Computed values

* TiMo2Ru in F-43m, at 9 GPa: PET-OMat-S (machine-learned potential) (remark: without LO-TO splitting) highest Γ-point phonon frequency 260 cm-1
* orthorhombic SnSi4C in Imm2: PET-OMat-S (machine-learned potential) (remark: without LO-TO splitting) highest Γ-point phonon frequency 545 cm-1
* monoclinic ordered Sn0.5Ge0.5Se0.5Te0.5 in P2_1/m, uniaxial strain ε = -1% along [010]: rVV10 (remark: without LO-TO splitting) highest Γ-point phonon frequency 189 cm-1
* MgCuSe2 in Cm: r²SCAN (remark: without LO-TO splitting) highest Γ-point phonon frequency 288 cm-1